r²SCAN+rVV10 predicts that the band of the twist of CH2 bonded to C and O (mixed with the rock of CH3 bonded to C; 3 modes per cell) at the reacting site after the step O-H* + Hf(OEt)4 → O-Hf(OEt)3* + EtOH on hydroxylated (101) face of α-cristobalite SiO2 with 4.9 OH nm⁻² present as single silanols (1.6 nm² per periodic cell) (remark: such values missed their lab check in r2SCAN+rVV10; the product may have lower forms) has a harmonic vibrational frequency of the band's lowest mode of 1300 cm⁻¹ and a highest harmonic normal-mode frequency within the band of 1313 cm⁻¹.
r²SCAN+rVV10 gives the band of the bend of CH bonded to two C and Pt (mixed with the rock of CH3 bonded to Pt; the 5th highest in wavenumber of 5 such; 3 modes per cell) at the reacting site after the step Pt(MeCp)Me3 → C9H15Pt* + H* (Pt(MeCp)Me3 dissociates at a C-H bond of the ring's methyl) on (2×2)-O/Ru(0001), 0.25 ML in hcp hollow sites (1.0 nm² per periodic cell) (remark: such values missed their lab check in r2SCAN+rVV10; the product may have lower forms) a harmonic vibrational frequency of the band's lowest mode of 809 cm⁻¹ and a highest harmonic normal-mode frequency within the band of 831 cm⁻¹.
r²SCAN+rVV10 gives the band of the umbrella of CH3 bonded to N (mixed with the antisymmetric deformation of CH3 bonded to Si and W; 2 modes per cell) at the reacting site after the step SiMe3(NMe2) → SiMe3* + NMe2* on clean W(110) (1.1 nm² per periodic cell) (remark: such values missed their lab check in r2SCAN+rVV10; the product may have lower forms) a harmonic vibrational frequency of the band's lowest mode of 1418 cm⁻¹ and a highest harmonic normal-mode frequency within the band of 1446 cm⁻¹.